First-principles data

| compound | symmetry | system | method | remark | result |
|---|---|---|---|---|---|
| reaction Hacac* → acac* + H* on Al/Ir-terminated IrAl(110) | - | Hacac: acetylacetone (enol), acac: acetylacetonate | rev-vdW-DF2 | - | transition-state O–H bond length for the bond being broken 1.21 Å; magnitude of the imaginary vibrational wavenumber at the saddle point, slab kept rigid 1110 cm⁻¹; Q_ads^TS (Bader, net) -1.17 e; ΔZPE‡ (forward) -0.16 eV |
| barium-doped HfO2, monoclinic P21/c polymorph, 3.12% cation-site substitution, 1.56% of O sites vacant as compensation | - | polar-phase (111) in-plane lattice, ε∥ = +3%, this phase in its lowest-energy epitaxial orientation, single quasirandom Hf31BaO63 supercell | DFT-LDA | not checked against measurements | direction-averaged clamped-strain static permittivity 18.7; out-of-plane static dielectric constant (constant strain, long axis ~55° and twofold axis ~55° from the film normal, normal inside the obtuse angle) 19.3; average high-frequency dielectric constant ε∞ 5.09; lowest eigenvalue of the clamped static dielectric tensor 15.4; middle principal static relative permittivity at fixed strain 19.8; highest principal static relative permittivity at constant strain 21.0 |
| [Hf(O2)(OH)4(H2O)]2- (solvent: water) | - | distorted pentagonal bipyramidal, singlet, ligand bound by 2 O; ligand, in any protonation state: peroxide | ωB97M-V/SMD//B3LYP-D4 with no outer waters | - | IAO partial charge of Hf 1.59 e; IAO charge on the O2 ligand -1.25 e; average IAO charge per hydroxide ligand -0.62 e; IAO-derived charge of the aquo ligand 0.13 e; IAO partial charge of the most positively charged hydrogen atom 0.424 e |
| copper (Cu) | Fm-3m | one-dimensional strain normal to (111), laterally clamped | r2SCAN meta-GGA | - | interatomic distance for the most elongated Cu–Cu neighbor pair under 15% tensile strain 2.785 Å |
| single Cu atom on freestanding 1T-SnS2 monolayer with one S vacancy in the top S layer | - | - | HSE06+rVV10 on r2SCAN+rVV10 geometries | the same calculation in r2SCAN+rVV10 missed its lab check | binding energy at the most stable site, relative to the free atom (positive = bound) 3.40 eV; transition-state energy relative to the isolated atom, for passage through the sheet -1.71 eV; energy at the most stable site relative to an adatom on the pristine sheet -0.85 eV; energy at the top of the pass-through path measured from the adatom state on the pristine monolayer 0.84 eV |
| bulk wurtzite Al0.86Sc0.14N | - | ordered alloy with zigzag chains of the rarer cation, stress-free | r2SCAN+rVV10 | not checked against measurements | spontaneous polarization normal to (0001) (counted from the layered hexagonal structure) 123.4 μC/cm² |
| SiO2 on Si0.5Ge0.5(001) coherently strained to Si | - | Si dangling bond (backed by two Si and one Ge, a model of the Pb1 centre) near the interface, 1.0 Å into the Si0.5Ge0.5 from interface 1, total charge 0, reaction: Si-H → bare Si + H in a nearby bond | r2SCAN meta-GGA | one path at one site in one model; the same calculation in HSE06 missed its lab check | forward activation energy 2.57 eV; barrier height for the reverse reaction 0.65 eV; reaction energy ΔEr (EFS − EIS) 1.92 eV |
| Ir | Fm-3m | (132) surface, unreconstructed, vicinal to (111) | DFT (PBEsol) | not checked against measurements | E_surf 3.33 J/m² |
| substitutionally doped TiO2 (α-PbO2 prototype, 8 formula units) with Al occupying 2 of the Ti sites and Cl occupying 2 of the O sites | - | energetically preferred among sampled configurations, mechanically free | HSE06 on r2SCAN+rVV10 geometries | the same calculation in r2SCAN+rVV10 missed its lab check; the α-PbO2-type cell is partly reconstructed; these methods wrongly put other TiO2 phases below rutile; the α-PbO2-type cell's phonons weren't tested | total energy with respect to the rutile phase 42.9 meV per formula unit |
| monoclinic HfO2 | P21/c | interstitial Ti, charge +1, spin 1/2, about Ci symmetry, nucleus: Hf with 7 O at 2.05 to 2.24 Å, 2.96 Å from the atom with the most spin, mean of 2 alike | HSE06 hybrid DFT | hardly checked against measurements for such a metal; the isotropic part lacks core polarization | A_iso(¹⁷⁷Hf) -7.40 MHz; dipolar ¹⁷⁷Hf hyperfine coupling constant T (A∥ = a_iso + 2T) 1.23 MHz |
| scission by HF(aq) with H3PO4(aq) of the Si–N bond in the Si(NH2)2(OH)-NHSiH3 cluster model of SiN_x | - | associative mechanism, 3 additional explicit waters, preformed etchant complex at 1 mol/L | ωB97M-V/C-PCM//B3LYP-D4 | this method missed its lab check; the vibrations don't confirm a saddle; probably overstates the barrier, as another protonated group would leave first; ωB97M-V's Si-N barriers are far below those from measured etch rates | Gibbs free energy barrier at 25 °C (largest rise from the reactants or any preceding minimum, including off-path minima) 81.0 kJ/mol; log10 of the reaction rate per bond in 1/s from the Eyring equation at 25 °C with the preassociated etchant complex at 1 M -1.4 |
| a-Al2O3 with a surface OH coverage of 7.2 per nm² | - | reaction O-[C4H12NSi]* + MoCl5 → O-MoCl4* + [C4H12NSi]Cl at a full inhibitor layer of bis(dimethylamino)dimethylsilane (bound by SiMe2(NMe2)2 + H* → SiC4H12N* + C2H7N; 1.8 per nm²), cell footprint 1.11 nm², gas pressure set to 10 Pa | transition-state theory on rev-vdW-DF2//r2SCAN+rVV10 | not checked against measurements; an unconfirmed saddle; one patch of a glass that a learned potential made; other bonds change too; the slab has a lower form; with estimated vibrations | log10(net TOF / s⁻¹) at 250 °C, without competing reactions -8.3; log10(net TOF / s⁻¹) at 400 °C, without competing reactions -7.0; log10(net TOF / s⁻¹) at 550 °C, without competing reactions -6.1 |
| cubic (B1) GaN with 8.33% cation-site Mg and 8.33% anion-site O substitution | - | fully relaxed Ga44Mg4N44O4 supercell, one special quasi-random structure | DFT (PBEsol) | not checked against measurements | a-axis lattice parameter 4.228 Å |
| an isolated pair of neutral Sb and Ba atoms | - | lowest electronic state found, relative to the separate atoms | scalar-relativistic PBE0 | not checked against measurements | interaction energy at a separation of 0.35 Å 10135.6 eV; interaction energy at a separation of 0.4 Å 7083.6 eV; interaction energy at a separation of 0.45 Å 5077.0 eV; interaction energy at a separation of 0.5 Å 3733.4 eV; interaction energy at a separation of 0.6 Å 2065.3 eV; interaction energy at a separation of 0.7 Å 1236.0 eV |
| HCl on Al-terminated θ-CuAl2(001) with 9.6 preadsorbed Cl atoms per nm² | - | 1.46 nm² of surface per periodic cell | rev-vdW-DF2 | the surface itself rearranges; the layer has a lower arrangement that the search missed; may include a further rebuilding of the surface | Bader charge on the adsorbate (net) -0.03 e; change in work function due to adsorption 0.06 eV; top harmonic vibrational frequency of the adsorbed species 2541 cm⁻¹ |
| reactant complex of the gas-phase ligand exchange Ir(MeCp)(chd) + AlH3 → IrH(chd) + AlH2(MeCp) | - | singlet; chd: 1,3-cyclohexadiene | ωB97X-D3(BJ) | - | interatomic distance R(Ir-C) for the bond cleaved during the reaction 2.19 Å; Ir–C Mayer BO (bond cleaved in the reaction) 2.06; interatomic distance R(Al-H) for the bond cleaved during the reaction 1.61 Å; Al–H Mayer BO (bond cleaved in the reaction) 0.94; r(Ir–H) for the bond made in the reaction 3.43 Å; MBO(Ir–H) for the bond formed during the reaction 0.00 |
| ferroelectric t-BaTiO3(001) (P4mm) between (001)-oriented silver plates with no voltage across them | - | 17 cation planes thick, ending in BaO, fcc Ag strained to fit the film, abrupt single-domain model, planes counted from the interface that the polarization points away from | r2SCAN+rVV10 | not checked against measurements | out-of-plane polar displacement of cations relative to anions in cation layer 7 0.07 Å; out-of-plane polar displacement of cations relative to anions in cation layer 8 0.09 Å; out-of-plane polar displacement of cations relative to anions in cation layer 9 0.07 Å; out-of-plane polar displacement of cations relative to anions in cation layer 10 0.09 Å; out-of-plane polar displacement of cations relative to anions in cation layer 11 0.07 Å; out-of-plane polar displacement of cations relative to anions in cation layer 12 0.09 Å |
| an isolated pair of neutral As and Ta atoms | - | lowest electronic state found, head-on collision, by centre-of-mass energy | scalar-relativistic ωB97M-V | not checked against measurements; lacks spin-orbit coupling, which matters here | classical turning point at 1 eV 1.813 Å; classical turning point at 3 eV 1.747 Å; classical turning point at 10 eV 1.610 Å; classical turning point at 30 eV 1.406 Å; classical turning point at 100 eV 1.136 Å |
| Cu2Cd Laves phase | P63/mmc | - | DFT (PBEsol) | not checked against measurements | ρ₀λ product along a (constant mean free path approximation) 8.81 ×10⁻¹⁶ Ω m²; resistivity–mean free path product for transport along c, constant-λ approximation 10.6 ×10⁻¹⁶ Ω m²; direction-averaged ρ₀λ product (constant mean free path approximation) 9.32 ×10⁻¹⁶ Ω m² |
| AlCl3 adsorbed on GaN(0001), with three F for every four top Ga atoms | - | coverage 0.95 per nm², intact | r2SCAN+rVV10 | partly dissociated, with a bond stretched by over 18%; the slab has an unscreened polarization field; at best metastable, as a reacted form is lower in r2SCAN+rVV10; a bond of the surface opens | shortest Cl-Ga bond length between adsorbate and surface 2.27 Å; shortest Al-F bond length between adsorbate and surface 1.73 Å; largest change in d(Al–Cl) from the free to the adsorbed molecule 0.432 Å |
| amorphous InGaZnO4 | - | O atom (bonded to 1 In, 1 Ga and 1 Zn; 3.02 Å from the defect) at an O vacancy (charge 0; the missing O was bonded to 1 In and 3 Zn; nearest metals Zn at 1.7 Å, Zn at 1.9 Å, In at 2.0 Å, Zn at 2.5 Å and Ga at 3.5 Å) | LAK on r2SCAN geometries | such values missed their lab check; a learned potential made the glass; it may ionize in a larger cell; the sign means little, as η is near 1 | NQCC C_Q for ¹⁷O 4.96 MHz |
| OH- and NH-terminated β-Si3N4(0001) (6.0 OH/nm², 6.0 NH/nm²) | - | reaction O-H* + Ru(tmm)(CO)3 → O-Ru(CO)3(tmm·H)* (Ru(tmm)(CO)3 = tricarbonyl(trimethylenemethane)ruthenium) at a full inhibitor layer of bis(dimethylamino)dimethylsilane (bound by SiMe2(NMe2)2 + H* → SiC4H12N* + C2H7N; 2.0 per nm²), less one molecule per cell,, cell footprint 1.50 nm² | r2SCAN+rVV10 | not checked against measurements; the slab has a lower form | energy of the transition state with respect to the separated reactants 0.74 eV; energy barrier with respect to the adsorbed state 1.43 eV; ΔETS = ETS(with inhibitor) − ETS(without inhibitor), best site on each surface -0.10 eV; ΔEr for forming the adsorbed products from the non-interacting reactants -0.51 eV |
| CuAu-type In0.5Ga0.5As | - | magnesium diffusing interstitially, an ordered alloy, path: the lowest for long-range travel within one plane, charge +2 | DFT (PBEsol) | a rival form or path lies close; not checked against measurements | migration volume (positive if pressure raises the barrier) 3.1 Å3; slope of migration energy vs. tensile biaxial strain in the (001) plane -17 meV/%; min. dE_m/dε over orientations (uniaxial stress ∥ [100], tetragonal cell, tensile ε > 0) -15 meV/%; upper limit over orientations of the change in hopping barrier per unit tensile strain, uniaxially stressed along [100] of the tetragonal cell 0 meV/% |
| interstitial C at the WSi2(110)/TaN(0001) coincidence interface (tetragonal WSi2, Ta-terminated WC-type TaN) | - | one impurity atom per 0.71 nm², near-coincidence match of 4:9 surface cells, in-plane rotation 0.2°, misfit accommodated by straining TaN 3.1% and 2.3% | RPBE | the same calculation in r2SCAN missed its lab check; an idealized interface, with no sites tried inside the TaN; the conductor would break within itself first | Rice-Wang strengthening energy per solute atom (positive = strengthening, negative = embrittling), solute remaining on the WSi2 surface -0.13 eV |